DFT results

With HSE06+D3(BJ), we obtain for TiAs2O6F2 (P-3, No. 147) a lowest optical phonon at the zone centre (negative if imaginary) of 95.10 cm⁻¹. With MACE-MPA-0 (machine-learned potential), we obtain for CsPd2H (Fd-3m) (remark: without LO-TO splitting) a highest zone-center phonon frequency of 997 cm⁻¹. Calculations on La3Te2S (P-3m1, No. 164) (at a pressure of 4 GPa) with PBEsol yield a density of states within about 0.2 eV of the Fermi level of 0.631 states/eV per atom, a Drude plasma energy (in the basal plane) of 3.893 eV, a resistivity times mean free path, ρλ (mean over directions) of 16.63 10⁻¹⁶ Ω m², a resistivity times mean free path, ρλ (in the basal plane) of 17.59 10⁻¹⁶ Ω m² and a resistivity times mean free path, ρλ (along c) of 14.98 10⁻¹⁶ Ω m². With SevenNet-l3i5 (machine-learned potential), we obtain for LaScS2 (R-3m, No. 166) (remark: without LO-TO splitting) a highest zone-center phonon frequency of 307 cm⁻¹. With PBEsol, we obtain for Ga2Se2Te (I41md) (-2% uniaxial strain along [001]) (remark: without LO-TO splitting) a highest zone-center phonon frequency of 284 cm⁻¹. Calculations on ordered SbSeBr0.5Cl0.5 (Pm, No. 6) with HSE06+D3 yield a density of 4.843 g/cm³, a mean distance to the nearest neighbour of 2.796 Å, a mean distance from Cl to its 3 nearest neighbours of 2.855 Å and a mean distance from Br to its 3 nearest neighbours of 2.993 Å. Calculations on ZnGa7 (Fm-3m, No. 225) with HSE06 yield a volume of 18.1 Å³ per atom. Calculations on BaWF6 (Fm-3m, No. 225) (-2% [001] uniaxial strain) with SevenNet-l3i5 (machine-learned potential) yield a lowest optical phonon at the zone centre (negative if imaginary) of -44.79 cm⁻¹.